gas-phase dissociative attachment (e + FeI2(CO) → CO + FeI2⁻) by CCSD(T)//ωB97X-D3(BJ) (remark: not checked against measurements) => thermochemical threshold energy at 0 K -1.70 eV
dissociative attachment process e + SF5Br → Br⁻ + SF5 in the gas phase by ωB97M-V//ωB97X-D3(BJ) (remark: not checked against measurements) => thermochemical threshold energy at 0 K -1.41 eV
the gas-phase ion-pair formation e⁻ + W(C2H4)(CO)4 → W(CO)4⁻ + C2H4⁺ + e⁻ by PBE0-D3(BJ)//ωB97X-D3(BJ) (remark: not checked against measurements) => thermochemical threshold energy at 0 K 9.99 eV
the gas-phase dissociative ionization e⁻ + SiMeBr2 → SiMeBr + Br⁺ + 2 e⁻ by PBE0-D3(BJ)//ωB97X-D3(BJ) (remark: not checked against measurements) => thermochemical threshold energy at 0 K 14.61 eV
the gas-phase ion-pair formation e⁻ + HfCp2(OH)2 → HfCp2(OH)⁺ + OH⁻ + e⁻ by ωB97M-V//ωB97X-D3(BJ) (remark: not checked against measurements) => thermochemical threshold energy at 0 K 8.61 eV
dissociative attachment (e + PO → P + O⁻, gas phase) by B2GP-PLYP-D3(BJ)//ωB97X-D3(BJ) (remark: not checked against measurements) => thermochemical threshold energy at 0 K 4.67 eV
dissociative attachment process e + HOI → H⁻ + IO in the gas phase by r²SCAN-D4//ωB97X-D3(BJ) (remark: not checked against measurements) => thermochemical threshold energy at 0 K 3.20 eV
the gas-phase ion-pair formation e⁻ + W(CO)4(OH2) → W(CO)4⁻ + H2O⁺ + e⁻ by r²SCAN-D4//ωB97X-D3(BJ) (remark: not checked against measurements) => thermochemical threshold energy at 0 K 11.38 eV
gas-phase dissociative electron attachment e⁻ + Nb(NtBu)Cl2 → Nb(NtBu)Cl + Cl⁻ by PBE0-D3(BJ)//ωB97X-D3(BJ) (remark: not checked against measurements) => thermochemical threshold energy at 0 K 1.38 eV
the gas-phase dissociative electron attachment e⁻ + RuOF3 → RuF3⁻ + O by ωB97M-V//ωB97X-D3(BJ) (remark: not checked against measurements) => thermochemical threshold energy at 0 K 0.74 eV
dissociative electron attachment to gas-phase MoOBr4 yielding MoBr4⁻ + O by CCSD(T)//ωB97X-D3(BJ) (remark: not checked against measurements; a large triples correction) => thermochemical threshold energy at 0 K 1.81 eV
the gas-phase dissociative ionization e⁻ + TiHF → TiF + H⁺ + 2 e⁻ by CCSD(T)//ωB97X-D3(BJ) (remark: not checked against measurements) => thermochemical threshold energy at 0 K 16.49 eV
Cl⁻ formation from gaseous SiHCl3 by electron-induced ion-pair dissociation, leaving SiHCl2⁺ by r²SCAN-D4//ωB97X-D3(BJ) (remark: not checked against measurements) => thermochemical threshold energy at 0 K 8.96 eV
gas-phase dissociative electron attachment e⁻ + TaCl4(NHtBu) → TaCl4⁻ + NHtBu by B2GP-PLYP-D3(BJ)//ωB97X-D3(BJ) (remark: not checked against measurements; a ground state's spin is unsure) => thermochemical threshold energy at 0 K 1.92 eV
appearance of H⁺ from gaseous HC3N under electron impact (co-products: NCCC + 2 e⁻), parent molecule: cyanoacetylene by B2GP-PLYP-D3(BJ)//ωB97X-D3(BJ) (remark: this method's mean absolute error is over its lab check's limit; spin-contaminated) => thermochemical threshold energy at 0 K 19.49 eV
dissociative electron attachment to gas-phase ClCN yielding CCl⁻ + N, parent molecule: cyanogen chloride by PBE0-D3(BJ)//ωB97X-D3(BJ) (remark: not checked against measurements) => thermochemical threshold energy at 0 K 6.61 eV
gas-phase dissociative electron attachment e⁻ + HfCpBr → HfBr + Cp⁻ by B2GP-PLYP-D3(BJ)//ωB97X-D3(BJ) (remark: not checked against measurements; a ground state's spin is unsure; spin-contaminated) => thermochemical threshold energy at 0 K 2.96 eV
EI fragmentation IrH(PF3)2 + e⁻ → [PF3]⁺ + IrH(PF3) + 2e⁻ (gas phase) by B2GP-PLYP-D3(BJ)//ωB97X-D3(BJ) (remark: not checked against measurements) => thermochemical threshold energy at 0 K 13.31 eV
the gas-phase ion-pair formation e⁻ + LaCl2(NEtMe) → LaCl2⁻ + NEtMe⁺ (rearranged) + e⁻ by r²SCAN-D4//ωB97X-D3(BJ) (remark: not checked against measurements) => thermochemical threshold energy at 0 K 7.71 eV
the gas-phase dissociative electron attachment e⁻ + Zr(OEt)4 → Zr(OEt)3⁻ + OEt by B2GP-PLYP-D3(BJ)//ωB97X-D3(BJ) (remark: not checked against measurements; a structure keeps a stray imaginary mode) => thermochemical threshold energy at 0 K 4.63 eV
the gas-phase dissociative ionization e⁻ + HfCl2(NH2)2 → HfCl(NH2)2 + Cl⁺ + 2 e⁻ by ωB97M-V//ωB97X-D3(BJ) (remark: not checked against measurements) => thermochemical threshold energy at 0 K 18.39 eV
the gas-phase dissociative ionization e⁻ + C3F6 → CF3CFCF + F⁺ + 2 e⁻, parent molecule: hexafluoropropene by r²SCAN-D4//ωB97X-D3(BJ) => thermochemical threshold energy at 0 K 22.82 eV
gas-phase dissociative electron attachment e⁻ + SiCl2(OMe) → SiCl(OMe)⁻ + Cl by ωB97M-V//ωB97X-D3(BJ) (remark: not checked against measurements) => thermochemical threshold energy at 0 K 2.23 eV
dissociative electron attachment to gas-phase H2CS yielding CH2⁻ + S by r²SCAN-D4//ωB97X-D3(BJ) (remark: not checked against measurements) => thermochemical threshold energy at 0 K 4.80 eV